First-principles data

When baddeleyite-type hafnium oxide is calculated with HSE06@PBE, the computed widest gap near the Fermi level is 5.901 eV and the computed gap between filled and empty levels is 5.901 eV. Measurements on it find a band gap of 5.7 eV (monoclinic).
We ran PBE on neutral N on the Si site (site 4 of 4) in ordered Sn0.5Ge0.5Si2N4 (space group No. 6) (28-atom simulation cell) and found that its computed widest gap near the Fermi level is 0.402 eV and its computed gap between filled and empty levels is 0.402 eV.
We ran r²SCAN on Si (space group I41/amd) (under +1% of biaxial strain in the (001) plane) and found that its computed widest gap near the Fermi level is 0.634 eV and its computed gap between filled and empty levels is 0.634 eV. When unstrained Si (adamantine, Fd-3m) is measured, the band gap is 1.12 eV (300 K).
When ordered CdSe0.875Te0.125 (space group No. 1) is calculated with revTPSS, the computed widest gap near the Fermi level is 0.498 eV and the computed gap between filled and empty levels is 0.498 eV.